First-principles data

r²SCAN+D3(BJ) gives ordered ZrTe0.75Se1.25 [Cm] a volume of 27.8 A^3/atom. r2SCAN meta-GGA gives Ga4InP2As3 [R3m] a volume of 22.8 A^3/atom.